DFT results

amorphous gallium zinc oxide with an atomic Ga:Zn ratio of 1:2, Ga atom (neighbours O at 1.86, 1.87, 1.96 and 2.23 Å; nearest metal Zn at 2.87 Å; 1.9 Å from the defect) with the most spin in its sphere at an O vacancy (charge +1; the missing O was bonded to 2 Ga and 1 Zn; nearest metals Zn at 1.8 Å, Ga at 1.9 Å, Ga at 2.3 Å, Zn at 2.8 Å and Ga at 3.4 Å) by LAK on r2SCAN geometries (remark: not checked against measurements; a learned potential made the glass; it may ionize in a larger cell; the isotropic part lacks core polarization; this form is never the stable one in HSE06) → A_iso(⁶⁹Ga) 1471 MHz, principal value of A(⁶⁹Ga) with the smallest magnitude 1417 MHz, intermediate-magnitude ⁶⁹Ga A-tensor principal component 1420 MHz, ⁶⁹Ga hyperfine coupling A_zz (largest-magnitude principal value) 1577 MHz
alpha-cristobalite SiO2 (101) surface carrying 4.9 × 10¹⁴ single silanols/cm², band of the antisymmetric C-H stretch of CH3 bonded to N (the 3rd highest in wavenumber of 3 such; 2 modes per cell) at the reacting site after the step O-H* + Mo(NtBu)2(NMe2)2 → O-Mo(NtBu)2(NMe2)* + HNMe2, supercell cross-section 1.6 nm² by r2SCAN+rVV10 (remark: the product may have lower forms) → average length of the stretching bonds 1.098 Å, bond-projected interatomic force constant in Cartesian coordinates 28.4 eV/Å²
MoF5(g) + 13/4 SiH4(g) → MoSi2(s) + 5/4 SiF4(g) + 13/2 H2(g) by ωB97M-V with measured sublimation enthalpies and rev-vdW-DF2's formation energy of the solid (remark: this method missed its lab check) → 298 K reaction enthalpy -9.06 eV
W(110) (clean surface), reaction SiPh(OMe)3 → SiPh(OMe)2* + OMe* (SiPh(OMe)3 = trimethoxy(phenyl)silane), supercell area 1.13 nm², p_gas = 10 Pa by transition-state theory on r2SCAN+rVV10 (remark: this method missed its lab check on sticking probabilities; crowded by its periodic images; the product can fall back, so it assumes a further step that takes 1 s) → log10 of the net rate per site in s⁻¹ at 150 °C, ignoring competing reactions 2.8, log10 of the net rate per site in s⁻¹ at 250 °C, ignoring competing reactions 2.2, log10 of the net rate per site in s⁻¹ at 350 °C, ignoring competing reactions 1.8, log10 of the net rate per site in s⁻¹ at 450 °C, ignoring competing reactions 1.5
aqueous [Zn(NH3)4]²⁺, tetrahedral, singlet by B3LYP-D4/C-PCM with 12 explicit outer waters → avg. d(Zn–NH3) 2.043 Å, number of hydrogen bonds donated to outer-sphere water molecules 8, total number of HBs accepted from the outer solvating waters 0.00
CH adsorbed on the Si-terminated HfSi(210) surface (b < c < a) by optB88-vdW//rev-vdW-DF2 (remark: the same calculation in rev-vdW-DF2 missed its lab check) → formation energy (reference species: CH4(g), H2(g)) 1.04 eV
diamond (carbon), N_i diffusion, path: the lowest for long-range travel, charge 0 by HSE06 → migration barrier E_m 1.94 eV
the gas-phase silylation Rh(C2H4)2(acac) + SiH4 → Rh(C2H4)2(SiH3) + Hacac, Hacac: acetylacetone (enol), acac: acetylacetonate by PW6B95-D3(BJ)//ωB97X-D3(BJ) (remark: not checked against measurements) → ΔH of reaction at 298 K 64.5 kJ/mol
low-density amorphous InGaZnO4 (5.53 g/cm³), O atom (bonded to 2 In and 1 Ga at 1.81 to 2.18 Å), melt-quench model no. 8, without defects by HSE06 on r2SCAN geometries (remark: such values missed their lab check; a learned potential made the glass; the sign means little, as η is near 1) → ¹⁷O C_Q 5.36 MHz
gas-phase reaction AlCl2(OiPr) → AlCl2 + OiPr by ωB97M-V//PBE0-D3(BJ) (remark: not checked against measurements) → bond dissociation energy at 298 K (as an enthalpy) 480.1 kJ/mol, reaction Gibbs free energy at 298 K and 1 bar 426 kJ/mol, reaction Gibbs free energy at 500 K and 1 bar 386 kJ/mol, reaction Gibbs free energy at 700 K and 1 bar 347 kJ/mol
isolated V⁰–Mn⁰ atom pair, state: lowest found, energy reference: free atoms by scalar-relativistic CCSD(T) (remark: not checked against measurements) → two-body interaction energy at 0.6 Å separation 528.5 eV, two-body interaction energy at 0.7 Å separation 276.1 eV, two-body interaction energy at 0.8 Å separation 151.0 eV, two-body interaction energy at 0.9 Å separation 85.16 eV, two-body interaction energy at 1 Å separation 47.72 eV, two-body interaction energy at 1.1 Å separation 25.38 eV
[NiCl2(H2O)4]⁺(aq), six-coordinate octahedral, total spin 1/2 by ωB97M-V/SMD//B3LYP-D4 with no outer waters (remark: spin-contaminated) → energy of the highest occupied molecular orbital -10.432 eV, LUMO energy (may be a diffuse state) -3.133 eV, ΔE_solv (continuum model) -324.1 kJ/mol, dipole moment μ about the centre of mass 10.25 D
the aqueous cleavage of the Si-N bond of Si(OH)3-N(SiH3)2 (a cluster model of silicon nitride) by HF with H3PO4, 3 further explicit waters, etchant at 1 mol/L, its parts already together, associative path by B3LYP-D4/C-PCM (remark: this method missed its lab check; ωB97M-V's Si-N barriers are far below those from measured etch rates) → free energy difference at 25 °C between the two points that fix the ωB97M-V barrier (upper minus lower) 60.6 kJ/mol
interstitial boron within the layer of free-standing single-layer 2H-WSe2 by r2SCAN+rVV10 → equilibrium charge state at midgap 0.00 e
gas-phase reaction Nb(NtBu)(OiPr)3 → Nb(NtBu)H(OiPr)2 + Me2CO by ωB97M(2)//PBE0-D3(BJ) (remark: not checked against measurements; the saddle lies below the separated products) → one-step enthalpy of the transition state relative to the reactants at 298 K 184.1 kJ/mol
H2S adsorbed on bare MgO(100), coverage 0.71 per nm², reacted: split into SH (on Mg) and H (on O), 1 S-H bond opened by rev-vdW-DF2//r2SCAN+rVV10 (remark: not checked against measurements; other products may be lower) → energy change on reactive adsorption of the gas-phase molecule (negative if exothermic) -0.46 eV
GeSi3 (P-4m2), Mn on Si's site, an ordered alloy, on the 2g site with 2 Si + 2 Ge neighbours at a mean 2.38 Å by DD-RSH-CAM (remark: less sure for a partly filled d or f shell; this method missed its lab check) → charge-state transition level (1-/0) referenced to the VBM 0.41 eV, charge-state transition level (1-/0) under the CBM 0.49 eV
CH2CH* + O* -> CH2C* + OH* on Co (0001) by harmonic transition-state theory on RPBE//rev-vdW-DF2 → log10 of the forward rate constant in s⁻¹ at 200 °C, per site at unit coverages 3.3, log10 of the forward rate constant in s⁻¹ at 300 °C, per site at unit coverages 5.0, log10 of the forward rate constant in s⁻¹ at 400 °C, per site at unit coverages 6.3, log10(k_rev/s⁻¹) at 300 °C, per site at unit coverages 4.6
orthorhombic Pca2₁ ZrO2, biaxially strained (0%) (111) film, monodomain state, direction 1 the long axis and direction 3 the polar axis, with P measured from fluorite by PBEsol (remark: not checked against measurements) → elastic constant C44 82 GPa, elastic constant C55 85 GPa, elastic constant C66 121 GPa
wurtzite-type AlN with boron substituted on 16.7% of the cation sites, (0001) film, equibiaxial strain +2%, one SQS realization, cell contents Al40B8N48 by LDA (remark: the same calculation in r2SCAN+rVV10 missed its lab check) → thickness-mode electromechanical coupling coefficient kt² 11.5 %
zinc-blende SiC (3C, F-43m) with 6.25% As substitution on the Si sublattice (3.0×10²¹ dopants/cm³), neutral dopants in a periodic supercell, undoped r2SCAN lattice parameters, without SOC by HSE06 on r2SCAN geometries (remark: not checked against measurements) → electron Fermi energy referenced to the conduction band edge 0.981 eV
gaseous ZrCl3(acac), name: (acetylacetonato)trichlorozirconium by r2SCAN-D4//ωB97X-D3(BJ) (remark: not checked against measurements) → first vertical ionization energy 9.26 eV, IP_ad 8.98 eV, EA_v 1.36 eV, EA (adiabatic) 1.84 eV, vertical photodetachment energy of the anion 2.28 eV
Al on Hf's site in a stack of monoclinic HfO2(001) between Ti3AlC(001) electrodes, 5.2 Å from the electrode's outer plane at interface 1, in the monoclinic HfO2, at a site bonded to 7 O, 7.5×10¹³ per cm² by r2SCAN (remark: one site in one model) → charge state of the defect when the electrode sets the Fermi level -1 e, Bader electron transfer from the defect to the electrode -0.13, charge state of the Al atom by Bader charge partitioning 2.60 e, shortest bond length of the Al atom, to O 1.87 Å
clean RuAl(110), Cl atom (bonded to Si, and to Ru of the surface) of intact adsorbed SiH3Cl, adsorbate coverage of 1.00 per nm² by r2SCAN ΔSCF on r2SCAN+rVV10 geometries (remark: not checked against measurements; at best metastable, as a reacted form is lower) → Cl 2p3/2 binding energy plus the adsorbate-free surface's work function minus the 2p3/2 binding energy of Cl bonded to Si in gaseous SiH3Cl -1.25 eV, initial-state Cl 2p3/2 chemical shift referenced to Si-bonded Cl in the free SiH3Cl molecule, after adding the surface's pre-adsorption work function 1.37 eV, core-hole screening part of the Cl 2p3/2 CLS relative to Cl bonded to Si in an isolated SiH3Cl molecule, with the pre-adsorption surface work function added to the binding energy -2.62 eV
tetragonal STO, Al_Ti center, in the q = -1 charge state by r2SCAN → ⟨q_Bader⟩ over 6 O atoms at 1.9 Å from the defect centre -1.42 e, Bader partial charge q on one strontium atom lying 3.3 Å from the defect center 1.62 e, ⟨q_Bader⟩ over 7 Sr atoms at 3.4 Å from the defect centre 1.62 e, ⟨q_Bader⟩ over 2 Ti atoms at 3.8 Å from the defect centre 2.28 e, Bader partial charge q on one oxygen atom lying 4.4 Å from the defect center -1.32 e
chlorine substituting for oxygen in amorphous indium zinc oxide with In:Zn = 1:3, on a fourfold-coordinated O site with Zn (1.97, 1.99, 2.06 Å) and In (2.22 Å) neighbors in the pristine host by HSE06 (remark: a learned potential made the glass; not checked against measurements; one site in one model) → energy change on filling the oxygen vacancy from ½Cl2 (charge 0 before and +1 after, Fermi level at the conduction band edge, negative if favourable) -2.71 eV, energy change on filling the oxygen vacancy from ½Cl2 (charge +2 before and +1 after, Fermi level at the conduction band edge, negative if favourable) -2.24 eV
tetragonal (P42/nmc) HfO2 with Y on 6.25% of the cation sites and Ta on 6.25% of the cation sites, clamped to the polar phase's (001) plane at -2% biaxial strain, in its own lowest orientation, one quasi-random Hf28Y2Ta2O64 cell by r2SCAN+rVV10 (remark: the tetragonal cell is distorted, and is tetragonal only on average) → ⟨Z*⟩ of Y 3.97 e, ⟨Z*⟩ of Hf 5.22 e, ⟨Z*⟩ of Ta 6.10 e, ⟨Z*⟩ of O -2.60 e
gas-phase reaction CH3CH(CH3)NC(CH3)NC(CH3)CH3 → CH3CHNC(CH3)NC(CH3)CH3 + CH3 by a collision-limit estimate on CCSD(T)//PBE0-D3(BJ) with Lindemann falloff (remark: not checked against measurements) → log10 of the upper-bound first-order rate constant (s⁻¹) at 300 °C under 100 Pa of N2 -9.7
Rh(CH2CHCH2)(CO)2 adsorbed on RhSi(011) (MnP type, b < a < c setting) with Si termination by RPBE//rev-vdW-DF2 (remark: the same calculation in rev-vdW-DF2 missed its lab check) → E_ads (negative if bound) -1.04 eV, formation energy relative to Rh(s), CH4(g), H2O(g) and H2(g) 6.68 eV
the gas-phase reaction Al(CH3)2Cl → Al(CH3)Cl + CH3 by r2SCAN+rVV10//PBE0-D3(BJ) (remark: not checked against measurements) → molar reaction enthalpy at 298 K 320.7 kJ/mol
GaP (gallium(III) phosphide) (P63mc), twin-like I3 (T2) stacking fault on (0001) planes, with a periodicity of 51 Å by r2SCAN (remark: not checked against measurements; a shift away from the gap comes only from the repetition) → calculated decrease in band gap 0.000 eV, ΔE_v relative to the perfect crystal -0.008 eV, conduction band offset relative to the perfect crystal (positive upward) -0.008 eV
4H-silicon carbide (P63mc), O_C-O_i pair, 4H polytype, charge +2, Cs symmetry, local vibrational mode: the 2nd highest of 2, in a phonon gap by r2SCAN → fractional contribution to the mode kinetic energy from the defect's oxygen closest to silicon 0.52, kinetic energy fraction of the mode localized on a C neighbor at 1.46 Å from the defect O 0.07, mode KE fraction on one Si at 1.80 Å from defect O (higher of 2 values) 0.05, fraction of the mode's kinetic energy on a Si atom 1.80 Å from the defect's O atom (smaller fraction of 2 such atoms) 0.05, fractional contribution to the mode kinetic energy from the defect's oxygen closest to carbon 0.04, angle of the vibration direction to the c-axis for the defect's oxygen atom nearest to silicon 39 deg